At the HSE06 level, gallium aluminum bismuth arsenide (Ga₈Al₇BiAs₁₆) (I4̄2m, tetragonal) shows a magnetization M of 0.00 μB per atom.
According to r2SCAN, Cr₂GeO₆ (P4₂/mnm, tetragonal) has a magnetization M of 0.44 μB per atom.